NaPb3 (space group Pm-3m) | r²SCAN + Boltzmann transport with electron-phonon scattering (remark: this method missed its lab check on Hall coefficients for a constant mean free path) | ordinary low-field Hall coefficient RH at 295 K (negative for electrons) -0.515 ×10⁻¹⁰ m³/C | μ_Hall (T = 295 K, e-ph scattering only) 1.7 cm² V⁻¹ s⁻¹
LaAlGe (space group I4_1md), after r2SCAN structural relaxation | LAK + Boltzmann transport with a constant mean free path (remark: the same calculation in r2SCAN missed its lab check) | ordinary RH (B ∥ a, B → 0, 295 K) -37.0 ×10⁻¹⁰ m³/C | low-field ordinary Hall coeff. (295 K, B ∥ c, n-type negative) 83.6 ×10⁻¹⁰ m³/C | ordinary Hall coefficient R0 in the weak-field limit at 295 K, averaged over directions (negative for electron-like carriers) 3.21 ×10⁻¹⁰ m³/C
Lu3TlC (space group Pm-3m), after r2SCAN structural relaxation | LAK + Boltzmann transport with a constant mean free path (remark: the same calculation in r2SCAN missed its lab check; its Fermi surface is small, so slight doping could change this greatly) | ordinary low-field Hall coefficient RH at 295 K (negative for electrons) -151 ×10⁻¹⁰ m³/C
LaAl4 (space group I4/mmm), after r2SCAN structural relaxation | HSE06 + Boltzmann transport with a constant mean free path (remark: the same calculation in r2SCAN missed its lab check) | ordinary RH (B ∥ a, B → 0, 295 K) 2.29 ×10⁻¹⁰ m³/C | low-field ordinary Hall coeff. (295 K, B ∥ c, n-type negative) 3.90 ×10⁻¹⁰ m³/C | ordinary Hall coefficient R0 in the weak-field limit at 295 K, averaged over directions (negative for electron-like carriers) 2.83 ×10⁻¹⁰ m³/C
YPd2Al (space group P63/mmc), r2SCAN structure | r²SCAN + Boltzmann transport with a constant relaxation time (remark: this method missed its lab check on Hall coefficients for a constant mean free path; the mean Hall coefficient's sign depends on the scattering that is assumed) | ordinary RH (B ∥ a, B → 0, 295 K) 0.322 ×10⁻¹⁰ m³/C | low-field ordinary Hall coeff. (295 K, B ∥ c, n-type negative) 0.419 ×10⁻¹⁰ m³/C | ordinary Hall coefficient R0 in the weak-field limit at 295 K, averaged over directions (negative for electron-like carriers) 0.354 ×10⁻¹⁰ m³/C
YAg2In (space group Fm-3m), after r2SCAN structural relaxation | LAK + Boltzmann transport with a constant relaxation time (remark: the same calculation in r2SCAN missed its lab check on Hall coefficients for a constant mean free path; the mean Hall coefficient's sign depends on the scattering that is assumed) | ordinary low-field Hall coefficient RH at 295 K (negative for electrons) -1.28 ×10⁻¹⁰ m³/C
Chevrel-phase Mo3S4, after r2SCAN structural relaxation | HSE06 + Boltzmann transport with a constant relaxation time (remark: the same calculation in r2SCAN missed its lab check on Hall coefficients for a constant mean free path; the mean Hall coefficient's sign depends on the scattering that is assumed) | ordinary RH (B ∥ a, B → 0, 295 K) 7.63 ×10⁻¹⁰ m³/C | low-field ordinary Hall coeff. (295 K, B ∥ c, n-type negative) 23.8 ×10⁻¹⁰ m³/C | ordinary Hall coefficient R0 in the weak-field limit at 295 K, averaged over directions (negative for electron-like carriers) 13.0 ×10⁻¹⁰ m³/C
epsilon-ZrH2, after r2SCAN structural relaxation | r²SCAN + Boltzmann transport with a constant mean free path (remark: this method missed its lab check; the bands' parts of the mean Hall coefficient nearly cancel, so unequal scattering could change even its sign) | ordinary RH (B ∥ a, B → 0, 295 K) -1.27 ×10⁻¹⁰ m³/C | low-field ordinary Hall coeff. (295 K, B ∥ c, n-type negative) -9.02 ×10⁻¹⁰ m³/C | ordinary Hall coefficient R0 in the weak-field limit at 295 K, averaged over directions (negative for electron-like carriers) -3.85 ×10⁻¹⁰ m³/C
AgAuZn2 (space group Fm-3m), after r2SCAN structural relaxation | HSE06 + Boltzmann transport with a constant relaxation time (remark: the same calculation in r2SCAN missed its lab check on Hall coefficients for a constant mean free path) | ordinary low-field Hall coefficient RH at 295 K (negative for electrons) 0.440 ×10⁻¹⁰ m³/C
CsCl-type CaPd (space group Pm-3m), r2SCAN structure | HSE06 + Boltzmann transport with a constant mean free path (remark: the same calculation in r2SCAN missed its lab check) | ordinary low-field Hall coefficient RH at 295 K (negative for electrons) -1.31 ×10⁻¹⁰ m³/C
ScRuGe (space group P-62m), after r2SCAN structural relaxation | LAK + Boltzmann transport with a constant mean free path (remark: the same calculation in r2SCAN missed its lab check; the mean Hall coefficient's sign depends on the scattering that is assumed; so anisotropic that a polycrystal's value can lie far from the mean; numerically unsure, as it hardly conducts in one direction) | ordinary RH (B ∥ a, B → 0, 295 K) -16.9 ×10⁻¹⁰ m³/C | low-field ordinary Hall coeff. (295 K, B ∥ c, n-type negative) -21.2 ×10⁻¹⁰ m³/C | ordinary Hall coefficient R0 in the weak-field limit at 295 K, averaged over directions (negative for electron-like carriers) -18.3 ×10⁻¹⁰ m³/C
TaRhGe (space group Pnma), after r2SCAN structural relaxation, unit cell with b < a < c | PBEsol + Boltzmann transport with a constant relaxation time (remark: the same calculation in r2SCAN missed its lab check on Hall coefficients for a constant mean free path; the mean Hall coefficient's sign depends on the scattering that is assumed) | ordinary RH (B ∥ a, B → 0, 295 K) -6.53 ×10⁻¹⁰ m³/C | normal Hall coefficient at 295 K (low field along b, negative for n-type conduction) 0.075 ×10⁻¹⁰ m³/C | low-field ordinary Hall coeff. (295 K, B ∥ c, n-type negative) -32.1 ×10⁻¹⁰ m³/C | ordinary Hall coefficient R0 in the weak-field limit at 295 K, averaged over directions (negative for electron-like carriers) -12.9 ×10⁻¹⁰ m³/C
FeAl6 (space group Cmcm), after r2SCAN structural relaxation, unit cell with b < a < c | LAK + Boltzmann transport with a constant mean free path (remark: the same calculation in r2SCAN missed its lab check; a component's sign depends on the scattering that is assumed; so anisotropic that a polycrystal's value can lie far from the mean) | ordinary RH (B ∥ a, B → 0, 295 K) -0.651 ×10⁻¹⁰ m³/C | normal Hall coefficient at 295 K (low field along b, negative for n-type conduction) -6.09 ×10⁻¹⁰ m³/C | low-field ordinary Hall coeff. (295 K, B ∥ c, n-type negative) 12.4 ×10⁻¹⁰ m³/C | ordinary Hall coefficient R0 in the weak-field limit at 295 K, averaged over directions (negative for electron-like carriers) 1.87 ×10⁻¹⁰ m³/C
LaTe2 (space group Pma2), r2SCAN structure, axes b < a < c | r²SCAN + Boltzmann transport with a constant mean free path (remark: this method missed its lab check; without dispersion, so weakly bound layers or chains may lie too far apart; its Fermi surface is small, so slight doping could change this greatly; so anisotropic that a polycrystal's value can lie far from the mean) | ordinary RH (B ∥ a, B → 0, 295 K) -1130 ×10⁻¹⁰ m³/C | normal Hall coefficient at 295 K (low field along b, negative for n-type conduction) -640 ×10⁻¹⁰ m³/C | low-field ordinary Hall coeff. (295 K, B ∥ c, n-type negative) 443 ×10⁻¹⁰ m³/C | ordinary Hall coefficient R0 in the weak-field limit at 295 K, averaged over directions (negative for electron-like carriers) -443 ×10⁻¹⁰ m³/C
CaZn11 (space group I4_1/amd), after r2SCAN structural relaxation | HSE06 + Boltzmann transport with a constant mean free path (remark: the same calculation in r2SCAN missed its lab check; the mean Hall coefficient's sign depends on the scattering that is assumed) | ordinary RH (B ∥ a, B → 0, 295 K) 2.79 ×10⁻¹⁰ m³/C | low-field ordinary Hall coeff. (295 K, B ∥ c, n-type negative) 2.82 ×10⁻¹⁰ m³/C | ordinary Hall coefficient R0 in the weak-field limit at 295 K, averaged over directions (negative for electron-like carriers) 2.80 ×10⁻¹⁰ m³/C
NbSe3 (space group P2_1/m), after r2SCAN structural relaxation, unit cell with b < a < c | LAK + Boltzmann transport with a constant mean free path (remark: the same calculation in r2SCAN missed its lab check; without dispersion, so weakly bound layers or chains may lie too far apart; so anisotropic that a polycrystal's value can lie far from the mean; numerically unsure, as it hardly conducts in one direction) | ordinary Hall coefficient R0 in the weak-field limit at 295 K, averaged over directions (negative for electron-like carriers) -62.6 ×10⁻¹⁰ m³/C